Simulation summary

When the titanium molybdenum magnesium carbide TiMoMgC in P63mc is calculated with PET-OMat-S (machine-learned potential), the elastic stiffness constant C44 is 47.64 GPa, the ν_VRH is 0.250, the aggregate compressional wave velocity V_P is 6.138 km s⁻¹, the S-wave velocity of the polycrystalline material is 3.542 km s⁻¹ and the elastic-constant Debye temperature T_D is 477.4 K.
When NaLiAuF6 in P-31c is calculated with SevenNet-l3i5 (machine-learned potential), the elastic stiffness constant C44 is 15.71 GPa, the ν_VRH is 0.315, the aggregate compressional wave velocity V_P is 3.332 km s⁻¹, the S-wave velocity of the polycrystalline material is 1.733 km s⁻¹ and the elastic-constant Debye temperature T_D is 240.6 K.
We ran PET-MAD-S 1.6 (machine-learned potential) on AlInBAs3 in P3m1 (P3m1 site ordering, fraction of unlike pairs = 50%) and found that its elastic stiffness constant C44 is 38.06 GPa, its maximum zone-centre vibrational frequency of the computational cell is 606.0 1/cm, its energy per atom referenced to the P3m1-ordered phase with 33% unlike pairs is -33.75 meV per atom, its ν_VRH is 0.259, its theoretical Vickers hardness (H_v, empirical model) is 6.354 GPa and its aggregate compressional wave velocity V_P is 5.137 km s⁻¹.
We ran PET-OMAD-S (machine-learned potential) on the Mg-Zn-Al compound Mg6ZnAl in P4/mmm and found that its elastic stiffness constant C44 is 25.47 GPa, its ν_VRH is 0.278, its aggregate compressional wave velocity V_P is 5.241 km s⁻¹, its S-wave velocity of the polycrystalline material is 2.908 km s⁻¹ and its elastic-constant Debye temperature T_D is 354.5 K.